Task: estimate the DFT-r2SCAN result for MgCrB4 (space group P6/mmm).
Answer: K0 175 GPa

Q: What does DFT-r2SCAN give for cubic HfMn4Al (space group F-43m)?
A: The largest spin magnetic moment in an atom-centered sphere is 2.65 μ_B and the ΔE (lowest non-altermagnetic order minus lowest altermagnetic order) is -67 meV per magnetic atom.

Q: What does DFT-r2SCAN give for monoclinic Ca3Mg7Ga4 (space group C2/m)?
A: The occupation n_4s per Ga atom is 1.7, the Ga 4s-band center vs. EF (occupied states) is -6.12 eV, the occupation n_4p per Ga atom is 3.7 and the Ga 4p-band center vs. EF (occupied states) is -1.75 eV.

Q: What does r2SCAN+rVV10 shifted to the HSE06 gap give for monoclinic TlNpSe2F (space group P21/m)?
A: The computed E_onset − Eg is 0.19 eV, the direct absorption edge (α = 10 μm⁻¹) is 2.65 eV, the α_dir(589 nm) is 0.00 per μm and the photovoltaic efficiency limit of a 0.5 μm film from direct optical transitions is 16.3 %.

Q: What does r2SCAN+rVV10 give for Ti2TaSe6 (space group C2/m)?
A: The elastic stiffness constant C44 is 31.6 GPa, the elastic stiffness constant C55 is 35.0 GPa, the elastic stiffness constant C66 is 23.0 GPa, the elastic stiffness constant C15 is 13.2 GPa, the elastic stiffness constant C25 is 8.7 GPa and the elastic stiffness constant C35 is 27.6 GPa.

Q: What does DFT-r2SCAN give for orthorhombic CaMg5In6 (space group Immm)?
A: The Drude plasma frequency is 6.92 eV, the rms Fermi velocity ⟨v_F²⟩^(1/2) is 10.6 ×10⁵ m/s, the ρ·λ is 11.5 ×10⁻¹⁶ Ω m², the lowest free-carrier plasma energy is 6.62 eV, the Drude plasma energy (maximum over directions) is 7.16 eV and the figure of merit ρλ along the optimal transport axis is 10.9 ×10⁻¹⁶ Ω m².

Q: What does DFT-r2SCAN give for rhombohedral RhPd2AgIn4 (space group R-3m)?
A: The occupation n_5s per In atom is 1.0, the In 5s-band center vs. EF (occupied states) is -6.79 eV, the occupation n_5p per In atom is 2.1 and the In 5p-band center vs. EF (occupied states) is -3.99 eV.

Q: What does DFT-r2SCAN give for tetragonal NdCu4Al8 (space group I4/mmm) (remark: metallic, and in good metals electrons carry most of the heat)?
A: The bulk-to-shear modulus ratio is 1.54, the longitudinal elastic wave velocity (vl) is 6.36 km s⁻¹, the transverse acoustic velocity is 3.75 km s⁻¹, the Debye-averaged speed of sound is 4.16 km s⁻¹, the θ_Debye is 499 K and the κph,min is 1.3 W/(m·K).

Q: What does r2SCAN shifted to the HSE06 gap give for orthorhombic potassium vanadium trioxide (KVO3) (space group Pbcm)?
A: The direct absorption edge (α = 1 μm⁻¹) is 4.68 eV, the computed E_onset − Eg is 0.02 eV, the direct absorption edge (α = 10 μm⁻¹) is 4.79 eV, the α_dir(589 nm) is 0.00 per μm and the photovoltaic efficiency limit of a 0.5 μm film from direct optical transitions is 0.0 %.

Q: What does r2SCAN+rVV10 give for monoclinic RbPu2SbS8 (space group Cm)?
A: The absolute value of eQV_zz/h at the antimony nucleus is 281 MHz and the highest-frequency Sb NQR line is 79.0 MHz.

Q: What does DFT-r2SCAN give for monoclinic Na4CaSi2Se6 (space group C2)?
A: The computed smallest valence-to-conduction band separation at the same k-point is 3.27 eV.

Task: estimate the DFT-r2SCAN result for BaTaTeO6 (space group P-31c).
Answer: density of electronic states at εF 0.26 per eV per atom

Q: What does DFT-r2SCAN give for monoclinic Ba2Ag(BO3)2 (space group C2/m)?
A: The average volume of silver atoms by Bader partitioning is 17.1 Å³, the average volume of barium atoms by Bader partitioning is 23.4 Å³, the average volume of boron atoms by Bader partitioning is 1.6 Å³ and the average volume of oxygen atoms by Bader partitioning is 15.0 Å³.

Task: estimate the r2SCAN+rVV10 shifted to the HSE06 gap result for triclinic C11H15NO (space group P-1).
Answer: zero-frequency electronic refractive index 1.68, high-frequency relative permittivity 2.81, index of refraction at 589 nm 1.70, long-wavelength refractive-index anisotropy 0.231, double refraction for 589 nm light 0.258 and constringence 33

Task: estimate the r2SCAN+U+rVV10 result for triclinic Cs6Fe3Br14 (space group P1).
Answer: E_VBM − E_VBM(opposite spin) 0.79 eV and spin splitting between the conduction band edges 0.65 eV

Task: estimate the DFT-r2SCAN result for orthorhombic W3Mo13 (space group Amm2).
Answer: volume per atom 15.7 A^3/atom